We ran r²SCAN on r²SCAN+rVV10 geometries on an O atom (in ClMoO2; bonded to Mo, and to 3 Mo of the surface; one of 2 alike) of reacted MoO2Cl2 (split into ClMo (on Mo), 2 × O (on Mo) and Cl (on Mo)) on Mo(110) (clean surface) (θ = 0.89 nm⁻²) (remark: other products may be lower) and found that its ground-state Bader charge of O is -1.13 e, its Q_Bader of O (final state, incl. core-hole charge) is -0.78 e, its extra electrons in the adsorbate's Bader volumes with the core hole relative to the ground state (overestimate of charge transfer) is 0.75 and its CLS_max − CLS_min for O 1s over like atoms (initial state) is 0.11 eV.
We ran r²SCAN on a Ga atom (bonded to 4 O; 3.41 Å from the defect) at interstitial H (charge -1; as a hydroxyl; nearest metals Zn at 2.5 Å, In at 2.7 Å, In at 2.7 Å, Zn at 3.1 Å and In at 3.3 Å) in low-density a-InGaZnO4 (ρ = 5.24 g/cm³) (remark: such values missed their lab check; a learned potential made the glass; it may ionize in a larger cell; metals trap two of the electrons, and in HSE06 such forms are almost never as stable as charge +1; includes a lasting rearrangement of the glass) and found that its quadrupole interaction constant C_Q of the ⁷¹Ga nucleus is -16.4 MHz and its EFG asymmetry parameter η is 0.62.
We ran harmonic transition-state theory on rev-vdW-DF2 on the step from cyclo[C(C(C)(CH3))CCC(CH)CHCH]* and O* (initial state) to cyclo[C(C(C)(CH3))CCC(C)CHCH]* and OH* (final state) on the Ru(0001) facet (remark: this method missed its lab check on barriers) and found that its log10 of the forward rate constant in s⁻¹ at 200 °C, per site at unit coverages is -3.7, its log10 of the forward rate constant in s⁻¹ at 300 °C, per site at unit coverages is -0.6, its log10 of the forward rate constant in s⁻¹ at 400 °C, per site at unit coverages is 1.5 and its log10 of the site-normalized backward rate constant in s⁻¹ at unit coverages, 300 °C is 4.6.
When the removal of one surface atom as H2O(g) on F-bearing a-HfO2 + 3.3 HF(ads)/nm² in a rearranged geometry (periodic surface cell, 1.20 nm² in area) is calculated with RPBE//r²SCAN+rVV10 (remark: not checked against measurements; a rebuilt layer, which a real surface needn't reach; an upper bound; one patch of a glass that a learned potential made), the ΔE_removal at the most favorable site found, with any ligands drawn from the surface is 0.84 eV.
We ran HSE on a vacancy of W beside an adatom of H in free-standing monolayer 2H-WSe2 (remark: such sites, shapes and spins missed their lab check) and found that its total spin moment, charge state +1 is 0.0 Bohr magnetons, its d_min(H–Se) in charge state +1 is 1.48 Å, its perpendicular height of the H atom above the sheet's outermost atomic plane for q = +1 is 1.20 Å, its Bader charge of H for the defect in charge state +1 is -0.08 e, its total spin moment, charge state 0 is 1 Bohr magnetons and its d_min(H–Se) in charge state 0 is 1.49 Å.
When the reaction [C2H3O2]* + Hf(NO3)4 → NO3* + [C2H3O2]Hf(NO3)3 at a full inhibitor layer of acetic acid (bound by AcOH + OH* → C2H3O2* + H2O; 3.4 per nm²) on amorphous SiO2 with 4.1 OH per nm² (1.45 nm² cell, gas at 10 Pa) is calculated with transition-state theory on ωB97M-V//r²SCAN+rVV10 (remark: not checked against measurements; an unconfirmed saddle; one patch of a glass that a learned potential made; the slab has a lower form; with estimated vibrations), the log10 of the net rate per site in s⁻¹ at 150 °C, ignoring competing reactions is -9.0, the log10 of the net rate per site in s⁻¹ at 250 °C, ignoring competing reactions is -6.7 and the log10 of the net rate per site in s⁻¹ at 350 °C, ignoring competing reactions is -6.2.
When the reaction Ni(CO)4* → Ni(CO)3* + CO* on Al/Ni-terminated NiAl(110) precovered with 2.1 C2H5 per nm² (slab area 0.94 × 10⁻¹⁴ cm² per cell) is calculated with rev-vdW-DF2 (remark: this method missed its lab check on clean surfaces' barriers; no saddle was found on the path), the E_max(proposed path) − E(gas-phase reactant) is -1.63 eV.
We ran r²SCAN on the 10 O atoms (those within 4 Å of the defect) at interstitial H (charge -1; as H on metal; nearest metals In at 1.9 Å, In at 2.0 Å, Zn at 3.1 Å, Zn at 3.2 Å and In at 3.3 Å) in amorphous In-Ga-Zn oxide (In:Ga:Zn = 2:1:2) (remark: not checked against measurements; a learned potential made the glass; the structure isn't a minimum in HSE06; usually not the lowest form at this charge; without the cell's charged background, about 0.2 eV higher per unit of positive charge) and found that its mean O 1s binding energy shift in the initial-state approximation, relative to the same atoms without the defect is -0.03 eV.
We ran scalar-relativistic r²SCAN on the isolated neutral Y–Os diatomic system (lowest-energy state found, separate α and β spatial orbitals) and found that its ⟨S**2⟩ at r = 0.8 Å is 0.76, its ⟨S**2⟩ at r = 0.9 Å is 0.76, its ⟨S**2⟩ at r = 1 Å is 0.75, its ⟨S**2⟩ at r = 1.1 Å is 0.75, its ⟨S**2⟩ at r = 1.2 Å is 0.75 and its ⟨S**2⟩ at r = 1.3 Å is 0.75.
When a short-circuited Pt(001)/PbTiO3(001)/Pt(001) capacitor with a tetragonal P4mm film (17 cation planes thick, ending in PbO, fcc Pt strained to fit the film, abrupt single-domain model, with Ca in place of all the outermost cations at its top interface, polarized away from the top interface, planes counted from the interface that the polarization points away from) is calculated with r²SCAN+rVV10 (remark: not checked against measurements), the N(EF) in cation plane 1 is 0.015 per eV per cation, the N(EF) in cation plane 2 is 0.0084 per eV per cation, the N(EF) in cation plane 3 is 0.00052 per eV per cation, the N(EF) in cation plane 4 is 0.00040 per eV per cation, the N(EF) in cation plane 5 is 2.6e-05 per eV per cation and the N(EF) in cation plane 6 is 2.4e-05 per eV per cation.
When monoclinic (P21/c) Hf0.5Zr0.5O2 with Ti on 25% of the cation sites (stress-free, one quasi-random Hf12Zr12Ti8O64 cell) is calculated with r²SCAN+rVV10 (remark: not checked against measurements), the mean optical dielectric constant is 5.20.
We ran ωB97X-D3(BJ) on gaseous ZnMe2(SMe2)⁺ (doublet, cation of: (dimethyl sulfide)dimethylzinc) and found that its shortest centre–ligand Zn–C bond distance is 1.950 Å, its longest Zn–C distance from the central atom to a ligand is 2.271 Å, its Zn–S distance is 2.328 Å, its angle between two Zn–C bonds is 104 degrees, its smallest ∠(C–Zn–S) is 103 degrees and its largest angle subtended at Zn by C and S is 153 degrees.
We ran ωB97M-V//r²SCAN+rVV10 on the reaction O-H* + Hf(OMe)4 → O-Hf(OMe)3* + MeOH (first ligand exchange) on hydroxylated α-Al2O3(0001) with 15.3 bridging OH/nm² (slab model with a 1.37 nm² lateral cell) (remark: not checked against measurements) and found that its ΔE_ads before reaction (negative if bound) is -1.98 eV, its reaction energy with both reactants and products at infinite separation is -1.59 eV, its reaction energy at the most stable site found, from separated reactants to separated products is -1.70 eV, its reaction energy ΔE, separated reactants → adsorbed products (before desorption) is -2.35 eV and its energy required to desorb the gaseous product is 0.76 eV.
We ran rev-vdW-DF2 on BHOC(CH3)(CHC(CH3)(O)) on the (111) surface of iridium (remark: some starts fell apart, so it may be short-lived) and found that its minimum adsorbate–surface B–Ir distance is 2.08 Å, its minimum adsorbate–surface C–Ir distance is 2.10 Å, its minimum adsorbate–surface O–Ir distance is 2.13 Å, its r(B–H) within the adsorbate is 1.21 Å, its r(B–O) within the adsorbate is 1.36 Å and its r_max(O–C), adsorbate-internal bonds is 1.44 Å.
We ran ωB97X-D3(BJ) on gaseous PO2Br (name: bromodioxophosphorus) and found that its net atomic charge of phosphorus in the Hirshfeld scheme is 0.56 e, its Hirshfeld charge on each O atom is -0.31 e and its net atomic charge of bromine in the Hirshfeld scheme is 0.07 e.
When orthorhombic HfO2 (Pbcn, nonpolar) doped with 3.12 cation% Gd and 1.56 anion% F (0 GPa, Hf31GdO63F quasirandom supercell, single configuration) is calculated with r²SCAN (remark: not checked against measurements), the energy relative to the polar o-phase (Pca2_1) is 26.6 meV per formula unit.
We ran GGA-PBEsol on wurtzite Al0.75Sc0.25N co-doped with Mg (2.08% of cation sites) and Hf (2.08% of cation sites) (0 GPa, Al34Sc12HfMgN48 quasirandom supercell, single configuration) (remark: the same calculation in r2SCAN+rVV10 missed its lab check) and found that its basal-plane high-frequency permittivity ε∞,11, 3 ∥ c is 5.27 and its high-frequency relative permittivity ε∞ along c is 5.55.
We ran LDA on tetragonal (P42/nmc) ZrO2 with Ca on 3.12% of the cation sites, compensating vacancies on 1.56% of the O sites and uncompensated vacancies on 3.12% of the O sites (stress-free, one quasi-random Zr31CaO61 cell) (remark: not checked against measurements) and found that its calculated band-gap energy (counting any defect levels) is 0.79 eV.
We ran r²SCAN+rVV10 on the band of the skeletal bend at CH bonded to two C (mixed with the skeletal bend at CH bonded to two C and Cu; the 4th highest in wavenumber of 5 such; one mode per cell) at the reacting site after the step aniline → NHPh* + H* (aniline dissociates at a bond to H) on Cu(111) (clean) (computational cell 0.9 nm² in area) (remark: such values missed their lab check in r2SCAN+rVV10; the product may have lower forms) and found that its ν̃_harm is 621 cm^-1 and its harmonic freq. (deuterated, H → D) is 595 cm^-1.
When an O atom (neighbours Ga at 1.83 Å (which has 4 O), Ga at 1.89 Å (4 O), Zn at 1.92 Å (4 O); 2.41 Å from the defect) at an O vacancy (charge 0; the missing O was bonded to 3 Ga; nearest metals Ga at 1.5 Å, Ga at 1.7 Å, Ga at 2.6 Å, Ga at 3.4 Å and Zn at 3.4 Å) in amorphous phase of In-Ga-Zn-O with 1:2:1 cation stoichiometry is calculated with LAK with a full core hole on r²SCAN geometries (remark: such values missed their lab check; a learned potential made the glass), the ΔE_onset (O K-edge XAS, relative to the same atom without the defect) is 0.07 eV and the O K-edge absorption centroid shift relative to the same atom without the defect is -0.25 eV.
When a proton sitting on O at the 180° domain wall parallel to (010) in the polar orthorhombic Pca2₁ phase of HfO2 (+1 charge state, 4-coordinated O site, defect position (0.25, 0.25, 0.25) in the nonpolar parent cell, 1 defect/53 Å² of wall, tetragonal mode changing sign across the wall with polar layers in register, local Pbca structure) is calculated with r²SCAN+rVV10 (remark: not checked against measurements; the proton changes its anion as the wall passes; uncorrected for its images' field, which can attract the wall), the magnitude of ΔE between the domains on either side of the wall is 0.000 eV.
When the gas-phase ion-pair formation e⁻ + F2 → F⁺ + F⁻ + e⁻ (parent molecule: fluorine) is calculated with ωB97M-V//ωB97X-D3(BJ) (remark: not checked against measurements), the 0 K thermochemical limit for the reaction is 15.64 eV.
When the gas-phase dissociative ionization e⁻ + La(tBu)Cl2 → La(tBu)Cl + Cl⁺ + 2 e⁻ is calculated with B2GP-PLYP-D3(BJ)//ωB97X-D3(BJ) (remark: not checked against measurements), the 0 K thermochemical limit for the reaction is 18.27 eV.
When the aqueous cleavage of the Si-Cl bond of SiCl3-Cl by acid hydrolysis with H3O⁺ (3 further explicit waters, etchant at 1 mol/L, associative path) is calculated with PBE0-D3(BJ)/SMD//B3LYP-D4 (remark: this method missed its lab check; probably too high, as the hydronium must stay beside the bond), the ΔGRC relative to isolated reactants (T = 25 °C) is 47.0 kJ mol⁻¹, the G_rel of the 1st TS (forming Si–O bond, 25 °C, zero at separated reactants) is 82.6 kJ mol⁻¹, the free energy of the adduct intermediate relative to the isolated reactants at 25 °C is 67.3 kJ mol⁻¹, the ΔG_TS2 (Si-Cl breaking + 2 H transfers, T = 25 °C, relative to the free reactants) is 76.1 kJ mol⁻¹ and the Gibbs energy ΔG of the post-reactive complex relative to the reactants at infinite separation (25 °C) is 21.9 kJ mol⁻¹.
We ran HISS + transition-state theory with r²SCAN prefactors on an O vacancy in amorphous In-Ga-Zn oxide (In:Ga:Zn = 3:2:1) (174-atom sample no. 7) (remark: a learned potential made the glass; not checked against measurements) and found that its Ea(D) of the defect (q = +2, 100–400 °C) is 1.30 eV and its log10 of the diffusion pre-exponential factor D0 in cm²/s, charge state +2, 100 to 400 °C is -1.6.
When O vacancy in amorphous In–Ga–Zn–O with a cation ratio In:Ga:Zn of 4:1:1 (averaged over sites) is calculated with HSE06 + transition-state theory with r²SCAN prefactors (remark: a learned potential made the glass; not checked against measurements), the log10(k/s⁻¹) for the lowest-barrier vacancy jump at 100 °C, q = +2 is 5.2, the log10(k/s⁻¹) for the lowest-barrier vacancy jump at 250 °C, q = +2 is 7.5 and the log10(k/s⁻¹) for the lowest-barrier vacancy jump at 400 °C, q = +2 is 8.7.
We ran HSE06 (relaxed in HSE06) on a molecule of H2 occupying an interstice of the amorphous Ga2O3 network (EC − EF = 0 eV, reference: H2(g)) (remark: a learned potential made the glass; not checked against measurements) and found that its standard deviation of the formation energy of intact H2 over void-adjacent sites in charge state 0 is 0.15 eV.
When CH2CHCCHCHCHC* → CHCHCCHCHCHC* + H* on Rh(111) is calculated with optB88-vdW//rev-vdW-DF2 (remark: not checked against measurements), the reaction energy with each species adsorbed separately is -0.03 eV.
When a Zn atom (bonded to 5 O at 1.99 to 2.20 Å) in amorphous In-Zn oxide (In:Zn = 1:2) (defect-free, quenched sample 1) is calculated with HSE06 on r²SCAN geometries (remark: such values missed their lab check; a learned potential made the glass), the QCC C_Q for Zn-67 is 8.3 MHz.
When the reaction O-H* + InCl3 → O-InCl2* + HCl (first ligand exchange) on hydroxylated rutile SnO2(110), with 4.7 terminal OH and 4.7 bridging OH per nm² (1.29 nm² cell) is calculated with rev-vdW-DF2//r²SCAN+rVV10 (remark: not checked against measurements; sensitive to the slab's thickness), the ΔE_ads before reaction (negative if bound) is -1.37 eV and the reaction energy at the most stable site found, from separated reactants to separated products is -0.38 eV.
When carbon substituting for aluminum in wurtzite AlN (lowest-energy structure taken separately for each charge) is calculated with HSE (remark: a charge isn't stable at this strain; not checked against measurements), the change in defect formation energy at -1.5% volumetric strain under hydrostatic deformation, charge state 0 is -132 meV and the E_form(ε_biax = -2%) − E_form(ε_biax = 0), (001) plane, q = 0 is -168 meV.
We ran r²SCAN-D4/SMD//B3LYP-D4 with no outer waters on C2H4NO2⁻ binding to [Co(H2O)6]³⁺ in water to give [Co(C2H4NO2)(H2O)4]²⁺ with release of 2 H2O (ligand, in any protonation state: glycinate) (remark: the same calculation in ωB97M-V/SMD missed its lab check; the method's mean absolute error on like measurements is 8.8 log units) and found that its log10 of the stability constant at 25 °C is 32.1.